1. orthorhombic ScHf2Co4Si4 (Immm, orthorhombic): r²SCAN field gradient Vzz (Sc) -1.19 ×10²¹ V/m², field gradient's asymmetry (Sc) 0.68, quadrupole coupling size (Sc) 6.35 MHz, highest NQR line (Sc) 1.29 MHz, field gradient Vzz (Hf) -9.00 ×10²¹ V/m², field gradient's asymmetry (Hf) 0.95
2. tetragonal Y2Ni3GaSi4 (P-4m2, tetragonal): r²SCAN field gradient Vzz (Y) 4.67 ×10²¹ V/m², field gradient's asymmetry (Y) 0.37, field gradient Vzz (Ga) -3.49 ×10²¹ V/m², field gradient's asymmetry (Ga) 0.00, quadrupole coupling size (Ga) 14.4 MHz, highest NQR line (Ga) 7.22 MHz
3. NiAu2 (I4/mmm): r²SCAN field gradient Vzz (Ni) -9.13 ×10²¹ V/m², field gradient's asymmetry (Ni) 0.11, quadrupole coupling size (Ni) 35.8 MHz, highest NQR line (Ni) 17.9 MHz
4. C28H24Cd2N6O12 (P-1): r²SCAN+rVV10 field gradient Vzz (Cd) -6.30 ×10²¹ V/m², field gradient's asymmetry (Cd) 0.34
5. monoclinic Pt(NH3)2(NO2)2 (C2/m, monoclinic): r²SCAN+rVV10 field gradient Vzz (O) -20.6 ×10²¹ V/m², field gradient's asymmetry (O) 0.67, quadrupole coupling size (O) 12.7 MHz, highest NQR line (O) 3.56 MHz
6. orthorhombic TaW5Mo2 (Pbam, orthorhombic): r²SCAN field gradient Vzz (Ta) 5.74 ×10²¹ V/m², field gradient's asymmetry (Ta) 0.42, quadrupole coupling size (Ta) 440 MHz, highest NQR line (Ta) 92.5 MHz, field gradient Vzz (Mo) -0.68 ×10²¹ V/m², field gradient's asymmetry (Mo) 0.54
7. tetragonal Mg2Rh2Zn (P4/mbm, tetragonal): r²SCAN field gradient Vzz (Mg) 1.79 ×10²¹ V/m², field gradient's asymmetry (Mg) 0.72, quadrupole coupling size (Mg) 8.61 MHz, highest NQR line (Mg) 2.39 MHz, field gradient Vzz (Rh) 6.85 ×10²¹ V/m², field gradient's asymmetry (Rh) 0.44
8. tetragonal Zr5Nb2 (I4/mmm, tetragonal): r²SCAN field gradient Vzz (Nb) 5.87 ×10²¹ V/m², field gradient's asymmetry (Nb) 0.00, quadrupole coupling size (Nb) 45.4 MHz, highest NQR line (Nb) 7.56 MHz
9. tetragonal Ga2AsSe4 (P4/nnc, tetragonal): r²SCAN+rVV10 field gradient Vzz (As) -16.9 ×10²¹ V/m², field gradient's asymmetry (As) 0.00, quadrupole coupling size (As) 127 MHz, highest NQR line (As) 63.4 MHz, field gradient Vzz (Se) -12.0 ×10²¹ V/m², field gradient's asymmetry (Se) 0.39
10. C6H8Cl2N2Pt (P2/c): r²SCAN+rVV10 field gradient Vzz (N) -3.33 ×10²¹ V/m², field gradient's asymmetry (N) 0.88, quadrupole coupling size (N) 1.64 MHz, highest NQR line (N) 1.60 MHz, field gradient Vzz (Cl) 17.3 ×10²¹ V/m², field gradient's asymmetry (Cl) 0.19
11. Ag2Cr2VS6 (C2/m): r²SCAN field gradient Vzz (Cr) 1.90 ×10²¹ V/m², field gradient's asymmetry (Cr) 0.68, quadrupole coupling size (Cr) 6.91 MHz, highest NQR line (Cr) 3.71 MHz, field gradient Vzz (V) 5.36 ×10²¹ V/m², field gradient's asymmetry (V) 0.09
12. orthorhombic Rb2AgHgBr5 (Cmc2_1, orthorhombic): r²SCAN+rVV10 field gradient Vzz (Ag) 7.04 ×10²¹ V/m², field gradient's asymmetry (Ag) 0.40